DFT results

Lu_Ba in 2H-barium nickel trioxide (P6₃/mmc) (1/6 substitution) was studied in BEEF-vdW, where its total spin moment ms of the cell equals 0.999 Bohr magnetons and its highest spin magnetic moment among all atomic sites equals 0.688 Bohr magnetons.
F_O (4-fold site) in Y₂Zr₂O₇ (yttrium zirconate) (C2/m) (1/21 substitution) was studied in TASK, where its total spin moment ms of the cell equals 0.997 Bohr magnetons and its highest spin magnetic moment among all atomic sites equals 0.378 Bohr magnetons.